HSE06+BSE predicts that BaAl₂Ga₂O₇ [P6₃/m] (at 4.5 GPa) has an index of refraction n at a wavelength of 589 nm accounting for electron-hole attraction of 1.820.
G0W0+BSE predicts that ZnAl2O4 [P-42m] has an index of refraction n at a wavelength of 589 nm accounting for electron-hole attraction of 1.738. Experiment gives ZnAl2O4 (gahnite, Fd-3m) a refractive index of 1.8 (at 589 nm).
G0W0+BSE gives KAlSe₂ [I4̄2d] (at 4 GPa) an index of refraction n at a wavelength of 589 nm accounting for electron-hole attraction of 2.327.
HSE06+BSE predicts that La₂YAlO₆ [I4/m] has an index of refraction n at a wavelength of 589 nm accounting for electron-hole attraction of 2.110.
HSE06+BSE gives Ag4SeF2 [I4/mmm] (on the lattice of Ag4SF2) an index of refraction n at a wavelength of 589 nm accounting for electron-hole attraction of 2.556.
HSE06+BSE gives zinc antimonate [C2/m] (at 10 GPa) an index of refraction n at a wavelength of 589 nm accounting for electron-hole attraction of 2.104.
HSE06+BSE gives Na₃BrI₂ [Cm] (Cm order with 50% unlike pairs) an index of refraction n at a wavelength of 589 nm accounting for electron-hole attraction of 1.879.
G0W0+BSE gives Tl₂ZnF₄ [I4/mmm] an index of refraction n at a wavelength of 589 nm accounting for electron-hole attraction of 1.869.
G0W0+BSE gives Ge₂H₁₂B₂N₂ [P2₁/c] (at 2 GPa) an index of refraction n at a wavelength of 589 nm accounting for electron-hole attraction of 1.950.
HSE06+BSE predicts that SrZrO3 [R-3c] has an index of refraction n at a wavelength of 589 nm accounting for electron-hole attraction of 2.177.
HSE06+BSE predicts that BaGeO3 [R-3m] (on the lattice of BaSiO3) has an index of refraction n at a wavelength of 589 nm accounting for electron-hole attraction of 1.988. In experiments on unstrained BaGeO3 (hexagonal), the refractive index is 1.726 (at 589 nm, greatest principal value).
HSE06+BSE predicts that rhombohedral LaAlO3 [R-3c] has an index of refraction n at a wavelength of 589 nm accounting for electron-hole attraction of 2.143. Experimentally, it has a refractive index of 2 (single crystal, at 611 nm).
HSE06+BSE predicts that MgScInSiO₆ [R3] (on the lattice of MgAlInSiO6) has an index of refraction n at a wavelength of 589 nm accounting for electron-hole attraction of 2.009.
HSE06+BSE gives double perovskite Ba₂YSbO₆ an index of refraction n at a wavelength of 589 nm accounting for electron-hole attraction of 2.077.
HSE06+BSE predicts that LuHI₂ [P6₃/mmc] has an index of refraction n at a wavelength of 589 nm accounting for electron-hole attraction of 2.592.
HSE06+BSE predicts that H₄Hg₂N₂BrCl [Pmm2] (+2.4% biaxial strain in the (001) plane) has an index of refraction n at a wavelength of 589 nm accounting for electron-hole attraction of 2.139.